First-principles data

Task: estimate the HSE result for the H interstitial in ferroelectric orthorhombic hafnia (charge 0, spin 1/2, about C1 symmetry, nucleus: Hf with 7 O at 2.08 to 2.25 Å and 1 H at 2.54 Å, 2.54 Å from the atom with the most spin) (remark: hardly checked against measurements for such a metal; this charge is never the stable one; the electron may be partly the host's own; the orbital term is left out, and may be large; the isotropic part lacks core polarization).
Answer: smallest-magnitude principal value of the ¹⁷⁷Hf hyperfine tensor 1.41 MHz, principal component of A(¹⁷⁷Hf) with the second-largest magnitude 2.62 MHz and ¹⁷⁷Hf A-tensor eigenvalue of largest magnitude 30.8 MHz